gas-phase reaction PbI3 → PbI2 + I
functional: PBE0-D3(BJ)
reactant Pb-I distance to the leaving group: 2.811 Å
total WMBO to the leaving ligand: 0.91
k_rel (relaxed force constant) of the bond undergoing dissociation: 104 N/m
q_Bader(leaving ligand) in the reactant: -0.31 e
electronic bond dissociation energy without fragment relaxation: 98 kJ mol⁻¹